Calculated properties

formula; case; theory; remark; trap energy E_T − E_V for the +2/+1 transition, with respect to the a-In2O3 valence band [eV]
Ga_In defect near the interface between amorphous HfO2 and the amorphous In2O3 beneath it; 3.1 Å deep in a-In2O3, measured from interface 1; HSE06; "one site in one model; one charge is only metastable; the glass itself may hold the carrier; this method missed its lab check"; 2.17